First-principles data

formula  system  functional  remark  result
Hf2Si2O5N2 with an amorphous structure  reaction Hf-N + H2 → Hf-H + H-N of one molecule with one Hf-N bond, lowest obtained in a survey of bonds of the same type  r²SCAN on r²SCAN+rVV10 geometries  barely checked against measurements; a learned potential made the glass; probably about 0.2 eV too low, to judge by coupled cluster on molecules; the search is unsure in glasses with a metal; not counting bonds whose product is barely a minimum; the attacked bond doesn't fully break  transition-state energy (relative to the free gas and the empty glass) 0.61 eV
amorphous Nb2O5  reaction Nb-O + H2 → Nb-H + H-O of one molecule with one Nb-O bond, at one 1.89 Å bond picked as typical, with the attacked Nb bonded to 7 O, and the leaving O to 2 Nb at an angle of 139° to the bond  r²SCAN on r²SCAN+rVV10 geometries  barely checked against measurements; a learned potential made the glass; other bonds change too; probably about 0.2 eV too low, to judge by coupled cluster on molecules; the search is unsure in glasses with a metal; reducing the cations instead may be far more favourable; the attacked bond doesn't fully break  transition-state energy (relative to the free gas and the empty glass) 2.01 eV; activation barrier (from the molecule's lowest state beside the bond) 1.86 eV
amorphous Al3O3N  reaction Al-N + NH3 → Al-NH2 + H-N of one molecule with one Al-N bond, at one 1.88 Å bond picked for a low transition state and for a low product, with the attacked Al bonded to 4 O and 1 N, and the leaving N to 4 Al at angles of 89°, 109° and 110° to the bond  r²SCAN on r²SCAN+rVV10 geometries  barely checked against measurements; a learned potential made the glass; other bonds change too; probably about 0.2 eV too low, to judge by coupled cluster on molecules; the search is unsure in glasses with a metal; the attacked bond doesn't fully break  transition-state energy (relative to the free gas and the empty glass) 1.57 eV
TiSi2O6 with an amorphous structure  reaction Si-O + H2O → Si-OH + H-O of one molecule with one Si-O bond, one scissile bond (1.61 Å, chosen for a low TS), attacked Si center bound to 4 O, leaving-group O to 1 Si and 2 Ti at 111° and 138° to the scissile bond  r²SCAN on r²SCAN+rVV10 geometries  barely checked against measurements; a learned potential made the glass; other bonds change too; probably about 0.2 eV too low, to judge by coupled cluster on molecules; the search is unsure in glasses with a metal; the attacked bond doesn't fully break; counted from a lower form of the glass  transition-state energy (relative to the free gas and the empty glass) 0.04 eV
mono-Cl-terminated Si(100)-(2×1) (one Cl bonded to each dimer atom)  etch step (*Si)2SnCl2 + Cl(g) → (*Si)SnCl3 + *Si• (Cl• breaking the Sn-Si back bond, from the Sn side; once the site has reacted with 1 Cl2; Sn in place of the reacting Si atom), lateral cell area of 1.18 nm²  r²SCAN+rVV10  this method missed its lab check on barriers; a structure isn't fully relaxed; includes the strain of a crowded layer; its electronic state is in doubt; semilocal DFT tends to lower or remove radicals' barriers; without the halogen atom's spin-orbit coupling  transition-state energy (relative to the separated reactants) -0.40 eV
alpha-cristobalite SiO2 (101) surface, single silanol coverage 4.9 /nm²  reaction O-Ta(NMe2)4* + OH → O-Ta(NMe2)3(OH)* + NMe2 (ligand's substitution by a radical; following O-H* + Ta(NMe2)5 → O-Ta(NMe2)4* + HNMe2; the grafted Ta is bonded to one O of the surface), 1.63 nm² slab cell  r²SCAN+rVV10  not checked against measurements; a lower path may exist; the saddle may be that of another motion  transition-state energy (relative to the separated reactants) -1.87 eV; reverse barrier (from an intermediate) 0.29 eV
GeSe2 with an amorphous structure  reaction Se-Se + HBr → Se-Br + H-Se of one molecule with one Se-Se bond, single bond picked as typical, 2.34 Å, attacked Se with Se/Ge neighbour counts 1/1, leaving Se with Se/Ge counts 1/1, angle 102° to the bond  r²SCAN+rVV10  barely checked against measurements; a learned potential made the glass; probably about 0.2 eV too low, to judge by coupled cluster on molecules; the highest of 2 saddles; the attacked bond doesn't fully break  transition-state energy (relative to the free gas and the empty glass) 1.28 eV; activation barrier (from the molecule's lowest state beside the bond) 1.76 eV
amorphous La2O3  reaction La-O + NH3 → La-NH2 + H-O of one molecule with one La-O bond, at one 2.55 Å bond picked for a low transition state, with the attacked La bonded to 6 O, and the leaving O to 4 La at angles of 89°, 94° and 122° to the bond  PBE0-D3(BJ) on r²SCAN+rVV10 geometries  barely checked against measurements; a learned potential made the glass; other bonds change too; probably about 0.2 eV too low, to judge by coupled cluster on molecules; the search is unsure in glasses with a metal; the attacked bond doesn't fully break  transition-state energy (relative to the free gas and the empty glass) -0.14 eV
ZnSnO3 with an amorphous structure  reaction Sn-O + H2 → Sn-H + H-O of one molecule with one Sn-O bond, at one 1.96 Å bond selected for low product energy, attacked Sn coordinated by 5 O, leaving O by 1 Sn and 2 Zn, its other bonds at 110° and 112° to the breaking bond  r²SCAN on r²SCAN+rVV10 geometries  barely checked against measurements; a learned potential made the glass; other bonds change too; probably about 0.2 eV too low, to judge by coupled cluster on molecules; the search is unsure in glasses with a metal; reducing the cations instead may be far more favourable; the attacked bond doesn't fully break  transition-state energy (relative to the free gas and the empty glass) 1.66 eV; activation barrier (from the molecule's lowest state beside the bond) 0.92 eV
amorphous MgSiO3  reaction Mg-O + H2 → Mg-H + H-O of one molecule with one Mg-O bond, at one 2.21 Å bond picked as typical, with the attacked Mg bonded to 5 O, and the leaving O to 2 Si and 1 Mg at angles of 90° and 120° to the bond  PBE0-D3(BJ) on r²SCAN+rVV10 geometries  barely checked against measurements; a learned potential made the glass; other bonds change too; probably about 0.2 eV too low, to judge by coupled cluster on molecules; the search is unsure in glasses with a metal; the highest of 2 saddles  transition-state energy (relative to the free gas and the empty glass) 2.53 eV; activation barrier (from the molecule's lowest state beside the bond) 2.58 eV
hydrogenated amorphous silicon carbonitride (SiCN:H) with 21% H (modelled as Si46N32C26H28)  reaction Si-N + H2 → Si-H + H-N of one molecule with one Si-N bond, at one 1.94 Å bond picked for a low transition state, with the attacked Si bonded to 2 N and 2 C, and the leaving N to 3 Si at angles of 103° and 144° to the bond  rev-vdW-DF2 on r²SCAN+rVV10 geometries  barely checked against measurements; the glass is a bond-switching model; this glass's gap and easiest reactions may be those of defects; probably about 0.2 eV too low, to judge by coupled cluster on molecules  transition-state energy (relative to the free gas and the empty glass) 1.30 eV; activation barrier (from the molecule's lowest state beside the bond) 0.87 eV
SrTiO3 with an amorphous structure  reaction Sr-O + NH3 → Sr-NH2 + H-O of one molecule with one Sr-O bond, at a representative 2.5 Å Sr–O bond, with the attacked Sr coordinated by 8 O, and the leaving O by 1 Ti and 3 Sr at 94°, 106° and 114° to that bond  PBE0-D3(BJ) on r²SCAN+rVV10 geometries  barely checked against measurements; a learned potential made the glass; other bonds change too; probably about 0.2 eV too low, to judge by coupled cluster on molecules; the search is unsure in glasses with a metal  transition-state energy (relative to the free gas and the empty glass) 1.51 eV; activation barrier (from the molecule's lowest state beside the bond) 0.74 eV
Al2SiO5 with an amorphous structure  reaction Al-O + H2 → Al-H + H-O of one molecule with one Al-O bond, lowest obtained in a survey of bonds of the same type  r²SCAN on r²SCAN+rVV10 geometries  barely checked against measurements; a learned potential made the glass; probably about 0.2 eV too low, to judge by coupled cluster on molecules; the search is unsure in glasses with a metal  transition-state energy (relative to the free gas and the empty glass) 0.74 eV
borosilicate glass with a 4:15 molar ratio of boron to silicon (model composition Si30B8O72)  reaction Si-O + HCl → Si-Cl + H-O of one molecule with one Si-O bond, at a typical Si–O–Si linkage of 151°, breaking bond 1.62 Å, target Si bonded to 4 O, leaving O to 2 Si  rev-vdW-DF2 on r²SCAN+rVV10 geometries  barely checked against measurements; the glass is a bond-switching model; probably about 0.2 eV too low, to judge by coupled cluster on molecules  transition-state energy (relative to the free gas and the empty glass) 1.57 eV; activation barrier (from the molecule's lowest state beside the bond) 2.01 eV
GeO2 with an amorphous structure  reaction Ge-O + HCl → Ge-Cl + H-O of one molecule with one Ge-O bond, one scissile bond of 1.75 Å selected for a low-lying transition state, with 4 O around the target Ge and 2 Ge around the leaving O, whose other bond is at 128° to it  r²SCAN+rVV10  barely checked against measurements; a learned potential made the glass; other bonds change too; probably about 0.2 eV too low, to judge by coupled cluster on molecules; the highest of 2 saddles; a higher saddle may lie on the way  transition-state energy (relative to the free gas and the empty glass) -0.05 eV; activation barrier (from the molecule's lowest state beside the bond) 0.43 eV
fluorinated m-HfO2(-111) with 18.3 F/nm²  ligand transfer F* + TiCl4 → Cl* + TiFCl3, which hands Cl to a top Hf atom (originally bonded to 5 F and 3 O; already with 2 Cl in place of as many F; already 2.8 Å from its original site), lateral cell area of 1.31 nm²  HSE06-D3(BJ)//r²SCAN+rVV10  r2SCAN+rVV10 missed its lab check on barriers; a higher saddle may lie on the way; a lower path may exist; the barrier may be largely the molecule's release from another site; the starting surface has a lower form; the surface is metastable, as it has a lower form  transition-state energy (relative to the separated reactants) 0.36 eV; reverse barrier (from an intermediate) 0.06 eV
ZrSiO4 with an amorphous structure  reaction Si-O + H2 → Si-H + H-O of one molecule with one Si-O bond, reaction at Si in 4-fold O coordination, cleaving a representative 1.67 Å bond to O that is linked to 1 Si and 2 Zr at 126° and 129° to the cleaved bond  PBE0-D3(BJ) on r²SCAN+rVV10 geometries  barely checked against measurements; a learned potential made the glass; probably about 0.2 eV too low, to judge by coupled cluster on molecules; the search is unsure in glasses with a metal  transition-state energy (relative to the free gas and the empty glass) 2.42 eV
β-Si3N4(0001) (OH: 6.0/nm², NH: 6.0/nm²)  reaction O-H* + WF6 → O-WF5* + HF (first ligand exchange), periodic cell with a 1.50 nm² cross section  rev-vdW-DF2//r²SCAN+rVV10  r2SCAN+rVV10 missed its lab check on barriers; a lower path may exist  transition-state energy (relative to the separated reactants) 0.68 eV; reverse barrier (from the adsorbed products) 0.83 eV
amorphous SiOCN with 11% H (modelled as Si40O40N18C10H14)  reaction Si-N + CH3OH → Si-OCH3 + H-N of one molecule with one Si-N bond, at one 1.74 Å bond picked as typical, with the attacked Si bonded to 2 O and 2 N, and the leaving N to 3 Si at angles of 107° and 124° to the bond  r²SCAN on r²SCAN+rVV10 geometries  barely checked against measurements; the glass is a bond-switching model; probably about 0.2 eV too low, to judge by coupled cluster on molecules  transition-state energy (relative to the free gas and the empty glass) 2.17 eV; activation barrier (from the molecule's lowest state beside the bond) 2.58 eV
amorphous hydrogenated silicon with 10 at.% hydrogen content (simulated as H12Si108)  reaction Si-H + HBr → Si-Br + H2 of one molecule with one Si-H bond, scissile Si–H bond of 1.49 Å, picked for low TS energy, attacked Si bound to H at 1.49 Å and Si at 2.32, 2.32, 2.35 Å, leaving H bound to 1 Si  r²SCAN on r²SCAN+rVV10 geometries  barely checked against measurements; a learned potential made the glass; other bonds change too; some cells of the glass have a lower form; probably about 0.2 eV too low, to judge by coupled cluster on molecules; the highest of 3 saddles; a higher saddle may lie on the way  transition-state energy (relative to the free gas and the empty glass) 0.41 eV
HfSiO4 with an amorphous structure  reaction Si-O + HBr → Si-Br + H-O of one molecule with one Si-O bond, local geometry of one site picked for low-energy transition and final states: 1.6 Å bond from the attacked Si (4 O ligands) to the leaving O (bound to 2 Si, 130° apart)  r²SCAN on r²SCAN+rVV10 geometries  barely checked against measurements; a learned potential made the glass; other bonds change too; probably about 0.2 eV too low, to judge by coupled cluster on molecules; the search is unsure in glasses with a metal; the highest of 2 saddles; the attacked bond doesn't fully break; a higher saddle may lie on the way  transition-state energy (relative to the free gas and the empty glass) 0.87 eV
low-k organosilicate glass (SiCOH) with a 1:1 CH3:Si ratio (Si22C22O33H66 supercell)  reaction Si-CH3 + H2S → Si-SH + CH4 of one molecule with one Si-CH3 bond, avg. over 3 typical bond sites  r²SCAN+rVV10  barely checked against measurements; the glass is a bond-switching model; probably about 0.2 eV too low, to judge by coupled cluster on molecules  transition-state energy (relative to the free gas and the empty glass) 2.30 eV; activation barrier (from the molecule's lowest state beside the bond) 2.55 eV
amorphous silicon oxycarbide with 9% C and no H (modelled as Si42C10O64)  reaction Si-C + CH3OH → Si-OCH3 + H-C of one molecule with one Si-C bond, at one 1.94 Å bond picked for a low transition state, with the attacked Si bonded to 3 O and 1 C, and the leaving C to 4 Si at angles of 106°, 110° and 114° to the bond  rev-vdW-DF2 on r²SCAN+rVV10 geometries  barely checked against measurements; the glass is a bond-switching model; probably about 0.2 eV too low, to judge by coupled cluster on molecules  transition-state energy (relative to the free gas and the empty glass) 0.49 eV; activation barrier (from the molecule's lowest state beside the bond) 1.16 eV
borophosphosilicate glass with a 3:2:14 molar ratio of boron to phosphorus to silicon (model composition Si28B6P4O75)  reaction Si-O + HCl → Si-Cl + H-O of one molecule with one Si-O bond, avg. over 3 typical bond sites  r²SCAN on r²SCAN+rVV10 geometries  barely checked against measurements; the glass is a bond-switching model; probably about 0.2 eV too low, to judge by coupled cluster on molecules; at some sites the attacked bond doesn't fully break  transition-state energy (relative to the free gas and the empty glass) 1.84 eV; activation barrier (from the molecule's lowest state beside the bond) 1.98 eV